Relaxed structures from a DFT study of the reaction Si2H6* → 2 SiH3* on Si-terminated NbSi2(10-12) precovered with 9.1 Cl per nm²

They can include metastable forms and reference structures, such as a clean host or a free molecule. Learned potentials proposed many of the starting structures, and made any amorphous part.

A slab (Cl14Nb27Si60), relaxed in rev-vdW-DF2 with the first 45 atoms held:
101
Lattice="14.3393 0 0 -4.658 10.7008 0 0 0 25" pbc="T T F"
Si 10.837 1.617 6
Si 6.56 2.243 6.037
Si -0.275 5.184 6
Si 9.787 5.81 6.037
Si 2.952 8.751 6
Si -1.325 9.377 6.037
Si 13.782 0.504 6.487
Si 2.67 4.071 6.487
Si 5.897 7.638 6.487
Nb 8.364 0.541 6.881
Si 4.105 1.081 6.863
Nb 11.592 4.108 6.881
Si 7.332 4.648 6.863
Nb 0.479 7.674 6.881
Si 10.559 8.215 6.863
Nb 0.284 2.986 7.313
Nb 3.511 6.553 7.313
Nb 6.738 10.12 7.313
Nb 1.702 0.082 7.744
Nb 4.929 3.648 7.744
Nb 8.156 7.215 7.744
Si 9.119 3.031 7.763
Si -1.993 6.598 7.763
Si 1.234 10.165 7.763
Si 12.238 1.901 8.138
Si 1.126 5.468 8.138
Si 4.353 9.035 8.138
Si 6.803 2.023 8.588
Si 2.526 2.649 8.626
Si 10.03 5.59 8.588
Si 5.753 6.216 8.626
Si -1.082 9.157 8.588
Si 8.981 9.783 8.626
Si 9.748 0.911 9.076
Si -1.364 4.478 9.076
Si 1.863 8.045 9.076
Nb 4.331 0.947 9.47
Si 0.071 1.487 9.451
Nb 7.558 4.514 9.47
Si 3.298 5.054 9.451
Nb 10.785 8.081 9.47
Si 6.525 8.621 9.451
Nb 10.589 3.393 9.901
Nb -0.523 6.96 9.901
Nb 2.704 10.526 9.901
Nb 12.003 0.449 10.294
Si 5.081 3.48 10.338
Nb 0.906 4.054 10.302
Nb 4.118 7.637 10.334
Si -2.784 10.587 10.318
Si 8.328 7.016 10.37
Si 8.212 2.306 10.666
Si 11.449 5.85 10.692
Si 0.286 9.414 10.715
Si 12.836 3.077 11.23
Si 1.744 6.642 11.249
Si 4.954 10.24 11.219
Si 2.752 2.441 11.276
Si 5.893 6 11.251
Si 9.23 9.534 11.252
Si 5.718 1.387 11.621
Si 8.937 4.895 11.695
Si -2.148 8.526 11.762
Nb 0.304 1.372 11.999
Nb 3.49 4.898 11.986
Nb 6.784 8.564 11.999
Si 2.412 8.998 11.964
Si 10.341 1.925 12.137
Si -0.655 5.343 12.09
Nb 3.379 0.222 12.431
Nb 6.629 3.76 12.416
Nb 9.826 7.278 12.58
Nb 7.89 0.793 12.77
Si 12.301 0.859 12.845
Nb 11.17 4.459 12.834
Si 1.136 3.845 12.876
Nb 0.205 8.008 13.013
Si 7.397 6.323 13.092
Si 4.488 8.549 13.059
Si 4.307 2.724 13.29
Si -3.594 10.028 13.282
Si -2.096 6.735 13.353
Si 1.012 10.567 13.475
Si 8.911 3 13.703
Si 1.501 5.896 13.962
Cl 3.732 6.153 14.232
Cl 6.992 10.029 14.221
Si -0.248 2.304 14.264
Cl 6.662 5.104 14.74
Cl 9.937 5.721 14.727
Cl 9.777 8.794 14.761
Si 3.506 9.903 14.819
Cl 12.396 3.512 14.922
Cl -2.026 10.69 14.876
Cl -1.301 7.504 15.177
Cl 4.159 2.775 15.395
Cl 1.732 8.659 15.408
Cl 9.134 2.777 15.791
Cl 1.202 5.298 15.973
Cl 0.284 1.778 16.183
Cl 4.437 9.839 16.675
